DFT results

crystal; case; theory; minimum nonbonded H(ads)···Se(surf) distance [Å]
RuCp2 adsorbed on a free monolayer of WSe2; molecular adsorption, coverage 0.66 nm⁻²; r2SCAN+rVV10; 2.94